DFT-HSE06 run on a-HfO2 on a-Al2O3, Hf atom (bonded to 1 H at 1.98 Å and 5 O at 2.00 to 2.16 Å; bonded to the added H; 0.9 Å into the amorphous HfO2 from the interface) at interstitial H (charge -1; 2.3 Å into the amorphous HfO2 from the interface) in a stack (remark: one small model of the interface) finished: net charge on Hf from ground-state IAO population analysis = 1.52 e